We ran PBEsol+SOC on tetragonal Cr2 Ir1 Rh1 Zr4 [P4/mmm] (keeping the Nb4Cr2IrRh lattice) and found that its electronic density of states near the Fermi level (within about 0.2 eV) is 0.801 states/eV per atom, its largest single-site spin moment (m_max) is 0.490 μB and its largest single-atom μ_orb (magnitude) is 0.003 μB.

When cubic Au1 Mg1 Y2 [Fm-3m] (ε_biax = +2% in the (111) plane, all other strains zero) is calculated with r2SCAN, the electronic density of states near the Fermi level (within about 0.2 eV) is 0.710 states/eV per atom, the average Fermi velocity is 4.171 10⁵ m/s, the total energy per atom referenced to zero strain is 9.137 meV/atom and the mean in-plane stress σ∥ (positive = tensile) is 2.851 GPa.

We ran LDA on tetragonal Cd1 Co1 O2 [P4/nmm] (remark: not the ground state) and found that its electronic density of states near the Fermi level (within about 0.2 eV) is 0.986 states/eV per atom, its spin polarisation near the Fermi level is -75.12 % and its largest single-site spin moment (m_max) is 2.522 μB.

When cubic Mn4 Mo1 Ti1 [F-43m] is calculated with HSE06, the electronic density of states near the Fermi level (within about 0.2 eV) is 0.690 states/eV per atom.

We ran LDA on rhombohedral Ca2 Cd1 Co3 [R-3m] (up-up-down magnetic order) and found that its electronic density of states near the Fermi level (within about 0.2 eV) is 1.509 states/eV per atom, its spin polarisation near the Fermi level is -0.19 %, its largest single-site spin moment (m_max) is 0.786 μB and its energy referenced to the solution from a parallel initial spin alignment is 119.8 meV per Co atom.

We ran r2SCAN on monoclinic Co2 Cu3 Pt3 [Pm] and found that its electronic density of states near the Fermi level (within about 0.2 eV) is 0.580 states/eV per atom, its spin polarisation near the Fermi level is -41.01 % and its largest single-site spin moment (m_max) is 2.199 μB.

We ran LDA on tetragonal Ce1 Ru2 Sb2 [I4/mmm] and found that its electronic density of states near the Fermi level (within about 0.2 eV) is 2.079 states/eV per atom, its spin polarisation near the Fermi level is 65.53 % and its largest single-site spin moment (m_max) is 0.671 μB.

When tetragonal Ga3 La2 Pd4 Si1 [P-4m2] is calculated with MS-PBEl (remark: doubtful), the electronic density of states near the Fermi level (within about 0.2 eV) is 0.559 states/eV per atom.

We ran rMS-RPBEl on cubic Nb1 S3 Sr1 [Pm-3m] and found that its electronic density of states near the Fermi level (within about 0.2 eV) is 0.282 states/eV per atom.

When hexagonal Hf1 Pd1 Sb1 [P-62m] (+0.5% isotropic strain within the (0001) plane) is calculated with HSE06, the electronic density of states near the Fermi level (within about 0.2 eV) is 0.639 states/eV per atom.

We ran LDA on monoclinic Ge4 Ni1 Pd5 [Pm] ([100] axis strained uniaxially by -1.5%) and found that its electronic density of states near the Fermi level (within about 0.2 eV) is 0.201 states/eV per atom.

When rhombohedral Hf1 S1 Te1 [R-3m] (at p = 4 GPa) is calculated with rev-vdW-DF2, the electronic density of states near the Fermi level (within about 0.2 eV) is 0.286 states/eV per atom.

When tetragonal Cu1 Fe1 Rb1 Te2 [I-4m2] is calculated with r2SCAN (remark: not the ground state; doubtful: the run may have ended in a false, metastable or unconverged electronic or spin state), the electronic density of states near the Fermi level (within about 0.2 eV) is 0.557 states/eV per atom, the spin polarisation near the Fermi level is -98.56 % and the largest single-site spin moment (m_max) is 3.323 μB.

We ran vdW-DF3-opt1 on tetragonal Ag2 Al3 Cu1 [P4/mmm] and found that its electronic density of states near the Fermi level (within about 0.2 eV) is 0.366 states/eV per atom.

When tetragonal Ag5 Au2 [I4/mmm] (+1% isotropic strain within the (100) plane) is calculated with PBEsol (remark: doubtful: the k-mesh, or the interpolation on it, may be too coarse), the electronic density of states near the Fermi level (within about 0.2 eV) is 0.240 states/eV per atom.

When ZrHf4Co [P4/mmm] (+2.4% uniaxial strain along [001]) is calculated with LDA, the electronic density of states near the Fermi level (within about 0.2 eV) is 1.115 states/eV per atom.

When rhombohedral Mo1 N2 Nb1 [R-3m] (at p = 9 GPa) is calculated with PBEsol, the electronic density of states near the Fermi level (within about 0.2 eV) is 0.616 states/eV per atom and the average Fermi velocity is 5.713 10⁵ m/s.

When tetragonal Ag3 Bi1 Se4 [I-42m] (ε_biax = +2.4% in the (001) plane, all other strains zero) is calculated with PBEsol, the electronic density of states near the Fermi level (within about 0.2 eV) is 0.641 states/eV per atom, the total energy per atom referenced to zero strain is 10.47 meV/atom and the mean in-plane stress σ∥ (positive = tensile) is 2.430 GPa.

When W3S2 [I4/mmm] (on the lattice of Nb3S2) is calculated with vdW-DF2, the electronic density of states near the Fermi level (within about 0.2 eV) is 0.871 states/eV per atom.

We ran HSE06 on Ni3N2 [R-3c] (remark: doubtful: it relaxed to a cell whose proportions differ from the given one's by over 8%) and found that its electronic density of states near the Fermi level (within about 0.2 eV) is 0.275 states/eV per atom.

We ran r2SCAN on tetragonal Au1 Cu1 Sn1 [I4/mmm] (+3% isotropic strain within the (001) plane) and found that its electronic density of states near the Fermi level (within about 0.2 eV) is 0.319 states/eV per atom and its mean in-plane stress σ∥ (positive = tensile) is 2.429 GPa.

Experimentally, unstrained Fe3Pt (Cu3Au type, Pm-3m) has an ordered moment of 2.7 μB (for Fe, 4.2 K, atomically ordered). When L12 Fe3Pt [Pm-3m] (-0.5% isotropic strain within the (111) plane) is calculated with OFR2, the electronic density of states near the Fermi level (within about 0.2 eV) is 1.028 states/eV per atom, the average Fermi velocity is 3.120 10⁵ m/s, the spin polarisation near the Fermi level is -64.18 %, the largest single-site spin moment (m_max) is 2.774 μB, the total energy per atom referenced to zero strain is -0.401 meV/atom and the mean in-plane stress σ∥ (positive = tensile) is -0.021 GPa.

When D019 Ti3Sn ([0001] axis strained uniaxially by -0.75%) is calculated with LDA (remark: doubtful: the average over energy may be far from the value at the Fermi level itself, and can even change the other way), the electronic density of states near the Fermi level (within about 0.2 eV) is 1.122 states/eV per atom.

When hexagonal Ga1 Pd1 Sr1 [P-62m] is calculated with LDA, the electronic density of states near the Fermi level (within about 0.2 eV) is 0.545 states/eV per atom.

When MoReS4 [P-6m2] (at 1 GPa) is calculated with SCAN, the electronic density of states near the Fermi level (within about 0.2 eV) is 0.456 states/eV per atom, the spin polarisation near the Fermi level is 44.67 % and the largest single-site spin moment (m_max) is 0.629 μB.

When tetragonal Ba2 Sn1 Zn7 [P-4m2] is calculated with LDA, the electronic density of states near the Fermi level (within about 0.2 eV) is 0.639 states/eV per atom.

When rhombohedral N3 Ta1 V2 [R32] is calculated with TM, the electronic density of states near the Fermi level (within about 0.2 eV) is 0.083 states/eV per atom.

We ran r2SCAN on Au3Bi [I4/mmm] and found that its electronic density of states near the Fermi level (within about 0.2 eV) is 0.383 states/eV per atom and its average Fermi velocity is 7.681 10⁵ m/s.

We ran r2SCAN-L on CdAg5Zn2 [I4/mmm] (remark: doubtful: the k-mesh, or the interpolation on it, may be too coarse) and found that its electronic density of states near the Fermi level (within about 0.2 eV) is 0.296 states/eV per atom.

When cubic Rh7 Ti1 [Fm-3m] (+2% isotropic strain within the (110) plane) is calculated with AM05 (remark: doubtful: the k-mesh, or the interpolation on it, may be too coarse), the electronic density of states near the Fermi level (within about 0.2 eV) is 0.913 states/eV per atom.

We ran r2SCAN on NbMoW5 [Cm] (+3% biaxial strain in the (001) plane) and found that its electronic density of states near the Fermi level (within about 0.2 eV) is 0.398 states/eV per atom, its total energy per atom referenced to zero strain is 41.72 meV/atom and its mean in-plane stress σ∥ (positive = tensile) is 13.74 GPa.

When rhombohedral In2 S2 Te1 [R3m] ([0001] axis strained uniaxially by -2.25%) is calculated with HSE06+D3(BJ), the electronic density of states near the Fermi level (within about 0.2 eV) is 0.161 states/eV per atom.